Calculated properties

rutile GeO2 (P42/mnm) doped with W on 6.25% of the Ge sites (2.2×10²¹ cm⁻³), periodic array of neutral dopants, at the undoped r2SCAN lattice, a competing form, site symmetry mmm by DFT (r2SCAN) (remark: not checked against measurements) → energy relative to the preferred form with site symmetry mmm 0.240 eV, mean NN distance dNN of W 1.962 Å, smallest first-neighbour distance around tungsten 1.947 Å, maximum W–ligand bond length 1.970 Å, distance of W from the ideal lattice position 0.00 Å